First-principles data

MgZnTe2 in P-4m2 | PET-OMat-S+D3(BJ) (machine-learned potential) | alloy formation enthalpy from the F-43m parent compounds ZnTe and MgTe 16.67 meV/atom
MgZn3Te4 in P-43m, cubic | SCAN (remark: doubtful: it includes the strain energy of another functional's geometry) | alloy formation enthalpy from the F-43m parent compounds ZnTe and MgTe 17.75 meV/atom